Compound & Case & Method & Remark & ²H QCC (C_Q) [MHz] & EFG tensor asymmetry \\
\hline
amorphous InGaZnO4 with a low mass density of 5.53 g cm⁻³ & H atom (neighbours In at 1.69 Å (which has 3 O); nearest O at 2.50 and 2.67 Å) at an O vacancy holding one H (charge -1; as H on metal; the missing O was bonded to 2 In and 1 Zn; nearest metals Zn at 1.7 Å, In at 1.7 Å, In at 2.3 Å, Zn at 3.2 Å and In at 3.3 Å) & HSE06 on r²SCAN geometries & such values missed their lab check, which had only other elements; a learned potential made the glass; metals trap two of the electrons, and in HSE06 such forms are almost never as stable as charge +1 & 0.069 & 0.04 \\